Ca₂Au₃Ga (Pmm2), cell parameters taken from Ba₂Au₃Ga; HSE06; lowest optical phonon at the zone centre (negative if imaginary) 24.37 cm⁻¹
Cs4ZnSb2 (R-3m); PBEsol; lowest optical phonon at the zone centre (negative if imaginary) 21.26 cm⁻¹
C15 TiCo₂ (Fd3̄m), +3% (110) biaxial strain; LDA; lowest optical phonon at the zone centre (negative if imaginary) -88.63 cm⁻¹
A15 V₃Ge, -1.5% strain along [001], no Poisson relaxation; PBEsol; lowest optical phonon at the zone centre (negative if imaginary) 116.5 cm⁻¹
PbSi₃ (C2/m), cell parameters taken from GeSi₃; r2SCAN; lowest optical phonon at the zone centre (negative if imaginary) -26.36 cm⁻¹
In₃GaN₂As₂ (Cm), +1% (010) biaxial strain; r2SCAN; lowest optical phonon at the zone centre (negative if imaginary) 50.03 cm⁻¹
AgCu₂AsTe₄ (I4̄2m); rev-vdW-DF2; lowest optical phonon at the zone centre (negative if imaginary) 19.87 cm⁻¹
fluorite-type SrCl2 (Fm-3m), -2.4% uniaxial strain along [110], other dimensions held; PBEsol+D3(BJ); lowest optical phonon at the zone centre (negative if imaginary) 158.3 cm⁻¹